When Rb2HfS4 (Pbca, orthorhombic) is calculated with r2SCAN+rVV10, the principal component of the electric field gradient at the hafnium site is 14.3 ×10²¹ V/m², the η of the EFG at Hf is 0.64, the Hf quadrupolar coupling constant CQ (absolute value) is 1163 MHz and the highest nuclear quadrupole resonance frequency of hafnium is 238 MHz.

We ran HSE06 on monoclinic zinc diarsenide and found that its theoretical electronic band gap is 0.91 eV. In the lab, it shows a band gap of 0.9 eV (298 K).

We ran r2SCAN on La2PtGe3 (Pmm2) (remark: metallic, and in good metals electrons carry most of the heat) and found that its B/G ratio is 1.99, its longitudinal sound velocity is 4.25 km s⁻¹, its shear sound velocity is 2.33 km s⁻¹, its average speed of sound is 2.60 km s⁻¹, its θD is 271 K and its κ_min is 0.61 W m⁻¹ K⁻¹.

We ran r2SCAN on Sr4Rh2TiO9 (P321, trigonal) and found that its n-type DOS effective mass is 8.3 m_0, its 300 K effective density of conduction-band states NC is 6e+20 cm^-3, its spacing of the two lowest CBs is 0.00 eV, its mh* is 4.0 m_0, its density of states effective mass of holes is 6.4 m_0 and its 300 K effective density of valence-band states NV is 4.1e+20 cm^-3.

We ran r2SCAN on the 99Ru Mössbauer spectrum of La4Ru2Pd (Fdd2) and found that its Ru Mössbauer shift δ (w.r.t. Ru metal) is 0.03 mm/s, its Ru Mössbauer quadrupole coupling constant e²qQ is -0.82 mm/s, its principal component of the electric field gradient at the ruthenium site is -10.5 ×10²¹ V/m² and its η of the EFG at Ru is 0.29.

When MoO2Cl2·H2O (Pmn2_1, orthorhombic) is calculated with r2SCAN+rVV10, the principal component of the electric field gradient at the molybdenum site is 9.68 ×10²¹ V/m², the η of the EFG at Mo is 0.76, the Mo quadrupolar coupling constant CQ (absolute value) is 5.15 MHz, the highest nuclear quadrupole resonance frequency of molybdenum is 1.42 MHz, the principal component of the electric field gradient at the hydrogen site is 4.00 ×10²¹ V/m² and the η of the EFG at H is 0.13.

When CePu4O10 (I4/mmm, tetragonal) is calculated with r2SCAN, the formation energy from the elements is -3.60 eV per atom.

When Ba2Au5Ga3 (P-4m2) is calculated with r2SCAN, the Fermi-level density of states g(EF) in the presence of SOC is 0.33 per eV per atom.

When Ca2MnIr4Si3 (P-4m2, tetragonal) is calculated with r2SCAN, the Mn 3d orbital occupancy per atom is 5.6, the Mn 3d-band center vs. EF (occupied states) is -3.00 eV, the Ir 5d orbital occupancy per atom is 8.3, the Ir 5d-band center vs. EF (occupied states) is -3.34 eV, the Si 3p orbital occupancy per atom is 3.0 and the Si 3p-band center vs. EF (occupied states) is -4.32 eV.

When Cr2RhIr (Pmm2, orthorhombic) is calculated with r2SCAN, the cell volume per atom is 13.5 Å^3/atom.

When Ca2PdSn (Amm2) is calculated with r2SCAN, the principal component of the electric field gradient at the palladium site is -7.09 ×10²¹ V/m², the η of the EFG at Pd is 0.49, the Pd quadrupolar coupling constant CQ (absolute value) is 113 MHz, the highest nuclear quadrupole resonance frequency of palladium is 32.5 MHz, the principal component of the electric field gradient at the tin site is -11.7 ×10²¹ V/m² and the η of the EFG at Sn is 0.38.

When Ca8Ga2Ge (C2/m, monoclinic) is calculated with r2SCAN, the bulk modulus B0 is 28 GPa.

We ran r2SCAN on ThWO4(TeO3) (P2_1/c, monoclinic) and found that its Te 5s orbital occupancy per atom is 1.4, its Te 5s-band center vs. VBM (occupied states) is -8.05 eV, its Te 5p orbital occupancy per atom is 1.8, its Te 5p-band center vs. VBM (occupied states) is -4.15 eV, its O 2p orbital occupancy per atom is 4.8 and its O 2p-band center vs. VBM (occupied states) is -2.46 eV.

When ZnGa2Br8 (C2/m, monoclinic) is calculated with r2SCAN+rVV10, the cell volume per atom is 30.0 Å^3/atom.

We ran r2SCAN on Zr2Co6C (Fm-3m, cubic) and found that its cell volume per atom is 11.6 Å^3/atom.

When Yb(IO3)3 (P2_1/c, monoclinic) is calculated with r2SCAN shifted to the HSE06 gap, the long-wavelength refractive index is 1.85, the high-frequency dielectric constant ε∞ is 3.41, the optical constant n at 589 nm is 1.87, the long-wavelength Δn is 0.080, the birefringence Δn at 589 nm is 0.085 and the Vd is 50.

We ran r2SCAN on niobium dioxide (P-1, triclinic) and found that its rigidity modulus is 72.1 GPa, its Young's modulus is 184 GPa, its ν is 0.28, its density is 5.42 g/cc, its B is 125 GPa and its universal anisotropy factor AU is 1.7. In the lab, NbO2 (I41/a) shows a density of 5.9 g/cm³ (single crystal, 293 K). In the lab, NbO2 (phase not stated) shows a bulk modulus of 236 GPa (298 K, adiabatic). In the lab, NbO2 (tetragonal, I41/a) shows a shear modulus of 97.19 GPa (296 K, Hill average from single-crystal constants, ultrasonic pulse) and a Poisson's ratio of 0.318 (298 K, Hill average from single-crystal constants, ultrasonic pulse).

We ran r2SCAN on SrZnOSe (P6_3mc, hexagonal) and found that its Zn 3d orbital occupancy per atom is 10, its Zn 3d-band center vs. VBM (occupied states) is -5.77 eV, its O 2p orbital occupancy per atom is 5.4, its O 2p-band center vs. VBM (occupied states) is -1.62 eV, its Se 4p orbital occupancy per atom is 5.3 and its Se 4p-band center vs. VBM (occupied states) is -1.97 eV.

We ran r2SCAN on Y2Pt3ZnSn4 (P-4m2, tetragonal) and found that its average interband ε₂ between 800 and 2500 nm is 25.

We ran r2SCAN on TiPdB (Cmcm, orthorhombic) and found that its bare intraband plasma frequency ħω_p is 4.91 eV, its minimum Drude plasma frequency over polarization directions is 2.10 eV, its ħω of the lowest plasmon is 16.60 eV, its solar-weighted absorptance of an optically thick sample is 41 %, its luminous transmittance of a 10 nm thick film is 21 % and its hyperbolic spectral bandwidth Δ(ħω) is 0.08 eV.

When Sr5Ta4O15 (P-3m1) is calculated with r2SCAN shifted to the HSE06 gap, the lowest photon energy with direct absorption coefficient α_dir ≥ 1 μm⁻¹ is 5.10 eV, the theoretical E_onset − Eg is 0.61 eV, the lowest photon energy with direct absorption coefficient α_dir ≥ 10 μm⁻¹ is 5.50 eV, the direct contribution to the absorption coefficient at 589 nm is 0.00 per μm and the ideal solar cell efficiency for a 0.5 μm thick absorber with direct absorption only is 0.0 %.

We ran r2SCAN on LaTa2N4 (Cmcm) and found that its second-order elastic constant C44 is 157 GPa, its second-order elastic constant C55 is 144 GPa and its second-order elastic constant C66 is 164 GPa.

When Y2Ni3IrAs4 (P-4m2) is calculated with r2SCAN, the unscreened plasma frequency is 3.27 eV, the rms electron group velocity at EF is 3.96 ×10⁵ m/s, the product of resistivity and mean free path is 20.5 ×10⁻¹⁶ Ω m², the ωp,min is 2.86 eV, the ħω_p (max) is 3.45 eV and the product of bulk resistivity and mean free path (ρ0λ) along the optimal axis is 16.8 ×10⁻¹⁶ Ω m².

When PdPtCu2 (R3m, rhombohedral) is calculated with r2SCAN, the Bader volume averaged over Pd sites is 15.2 Å^3, the Bader volume averaged over Pt sites is 16.3 Å^3 and the Bader volume averaged over Cu sites is 11.3 Å^3.